When silicon monotelluride (SiTe) [Cmc2₁] (-2% (010) biaxial strain) is calculated with r2SCAN+D3(BJ), the lowest ω_opt(Γ) (< 0 if imaginary) is 56.79 cm^-1.

When Rh₅W₃ [Amm2] (P = 4.5 GPa) is calculated with PBEsol, the lowest ω_opt(Γ) (< 0 if imaginary) is 104.2 cm^-1.

We ran BEEF-vdW on Al₂MoRh₃ [P4/mmm] and found that its lowest ω_opt(Γ) (< 0 if imaginary) is 111.1 cm^-1.

When CGe₃Pb₄ [P-4m2] is calculated with r2SCAN, the lowest ω_opt(Γ) (< 0 if imaginary) is 27.67 cm^-1.

When Sr2CuInO3S [P4/nmm] (+1.6% biaxial strain in the (001) plane) is calculated with SevenNet-0 (machine-learned potential), the lowest ω_opt(Γ) (< 0 if imaginary) is -80.49 cm^-1.

When InZn₂Zr [I-4m2] is calculated with PBEsol, the lowest ω_opt(Γ) (< 0 if imaginary) is 50.98 cm^-1.

When LiO [Pnma] is calculated with PBEsol, the lowest ω_opt(Γ) (< 0 if imaginary) is 88.83 cm^-1.

When FeSi2 [Fm-3m] (-0.5% biaxial strain in the (111) plane) is calculated with LDA, the lowest ω_opt(Γ) (< 0 if imaginary) is 314.1 cm^-1.